Computed values

We ran HSE06@PBE on Hf₄ZrS₂Se₈ [P-3m1] and found that its calculated band gap is 1.01 eV.
We ran CHGNet 0.3.0+D3(BJ) (machine-learned potential) on MoSSe [P-6m2] (-0.8% strain applied along the [1-100] axis) and found that its energy relative to the unstrained structure is 0.437 meV atom⁻¹ and its σ_uniaxial (tensile > 0) is -0.965 GPa.
We ran PBE+D3 on RbAsF6 [R-3] (remark: doubtful: this method may have relaxed the cell to another structure than the given one) and found that its volume per atom is 16.3 A^3/atom.
We ran r2SCAN on Ti8CN7 [Cmmm] (+2% biaxial strain in the (001) plane) and found that its density of states within about 0.4 eV of the Fermi energy is 0.404 states/eV per atom, its energy relative to the unstrained structure is 14.70 meV atom⁻¹ and its mean in-plane stress σ∥ (positive = tensile) is 12.00 GPa.